| Formula | Symmetry | Theory | Result |
|---|---|---|---|
| Hg2SeS | P3m1 | r2SCAN+rVV10 | bulk modulus 56 GPa |
| PZT 60/40 (Pb5Zr3Ti2O15) | Cm | HSE06 hybrid DFT | complexity factor of the holes in HSE06 1.6; hole mass in HSE06, in the lightest direction 0.46 mₑ; hole mass in HSE06, in the heaviest direction 1.10 mₑ; least vertical distance from the holes' band to the next, near its edge, in HSE06 0.13 eV; assured complexity factor of the holes in HSE06 1.3; assured density-of-states mass of the holes in HSE06 0.86 mₑ |
| K4Ti2(O2)2F8·H2O | C2/c | HSE06 hybrid DFT | theoretical least direct gap 4.67 eV |
| Ta2MnB2 (tantalum manganese boride) | P4/mbm | r2SCAN meta-GGA | theoretical band gap 0.00 eV |